Simulation summary

Calculations on GeHfO$_{8}$Zr$_{2}$ (#121) with PET-OMAD-S (machine-learned potential) yield an energy of mixing from Zr3GeO8 and Hf3GeO8 in the I-42m structure of -0.103 meV/atom.